Computed values

Formula	Symmetry	System	Method	Result
UGe3	Pm-3m	(111) surface, 4.8 Å film	r2SCAN+SOC	surface formation energy 1.3 J/m²
(1 0 0)-oriented D023 zirconium trialuminide surface	I4/mmm	10.0 Å thick film	DFT (PBEsol)	N(E) within ~0.2 eV of EF 0.413 states/eV per atom